Simulation summary

Calculations on Pb3S2Te (Immm) with hybrid DFT (HSE06) yield a theoretical VBM–CBM gap of 0.71 eV.
Calculations on NaRuFeP2 (F222) (I-4m2 order) with DFT (PBEsol) (remark: doubtful: it relaxed to a cell whose proportions differ from the given one's by over 8%) yield a theoretical VBM–CBM gap of 0.00 eV.
With HISS+SOC, we obtain for orthorhombic tungsten monoboride (+0.8% uniaxial strain along [010]) a theoretical VBM–CBM gap of 0.00 eV. Experiment gives unstrained WB (β, orthorhombic Bf CrB-type, Cmcm) a band gap of 0 eV (metallic, no gap).
Calculations on ordered AlGaS0.5Se2.5 (P-3m1) with HSE12 (remark: doubtful) yield a theoretical VBM–CBM gap of 0.57 eV.